Simulation summary

compound  symmetry  theory  heat of formation [eV/atom]  experiment
K<sub>2</sub>Pd<sub>3</sub>Te<sub>4</sub>  #166  r2SCAN+rVV10  -0.65  -
ILa<sub>2</sub>Ni<sub>2</sub>  #187  PBEsol  -0.72  -
BaGeN2  Cmce  r2SCAN  -0.69  -
Ru<sub>3</sub>Y<sub>5</sub>  #193  r2SCAN  -0.29  -
Li8AlN  P3m1  r2SCAN  -0.28  -
F<sub>2</sub>Na<sub>2</sub>Nb<sub>2</sub>O<sub>5</sub>  #109  r2SCAN  -2.92  -
MgMnO3  R-3  r2SCAN+U  -2.39  -
Mo<sub>2</sub>NbTi<sub>2</sub>  #139  r2SCAN  -0.03  -
cotunnite-type ZrO2  Pnma  PBE0  -3.51  ZrO2 (phase not stated): formation enthalpy -3.803 eV/atom (298 K)
half-Heusler HfRhSb  #216  r2SCAN  -1.06  -
GaTa<sub>2</sub>V<sub>3</sub>  #166  r2SCAN  -0.19  -
HgNb<sub>6</sub>Pb  #200  r2SCAN  0.08  -
SrHCl  P4/nmm  r2SCAN+D3  -1.89  -
MgPtV  #216  PBE  -0.17  -
Cs<sub>2</sub>AgSbBr<sub>6</sub> (cesium silver antimony bromide)  #164  r2SCAN+rVV10  -1.23  -
NiPtSe<sub>2</sub>Si<sub>2</sub>  #6  r2SCAN+rVV10  -0.51  -
BaI<sub>4</sub>  #12  r2SCAN+rVV10  -1.21  -
CuKS  #129  r2SCAN+rVV10  -0.76  -
As<sub>2</sub>SnY  #166  r2SCAN+rVV10  -0.76  -
NH<sub>4</sub>F (ammonium fluoride)  #186  r2SCAN+D3  -0.95  formation enthalpy -111.6 kcal/mol (solid, 298 K)
CsAg3TiS4  P-43m  r2SCAN+rVV10  -0.83  -
Bi<sub>2</sub>ClF<sub>5</sub>  #8  vdW-DF-cx  -2.19  -
GeLi<sub>2</sub>Se<sub>4</sub>Zn  #7  r2SCAN+rVV10  -0.89  -
Br<sub>2</sub>Te<sub>2</sub>Th  #12  r2SCAN+D4  -1.45  -
AgAsLaPZn  #156  r2SCAN  -0.84  -
NiAs-type chromium monotelluride  -  r2SCAN+rVV10  -0.36  -
Ta<sub>2</sub>TiW  #225  r2SCAN+rVV10  -0.01  -
beta-cristobalite silica  #122  r2SCAN  -3.06  SiO2 (phase not stated): formation enthalpy -910.7 kJ/mol (298 K)
FO<sub>4</sub>STl<sub>3</sub>  #215  r2SCAN+rVV10  -1.47  -
H<sub>6</sub>LaNaRh  #47  r2SCAN+rVV10  -0.51  -
LiO<sub>3</sub>TeTl  #160  r2SCAN  -1.26  -
antiperovskite OSnSr<sub>3</sub>  -  r2SCAN+rVV10  -1.74  -